Simulation summary

K2RhO2F [P-3m1] by DFT-r2SCAN → energy above the convex hull 51 meV/atom, cohesion energy 4.06 eV atom⁻¹, density 4.63 g/cc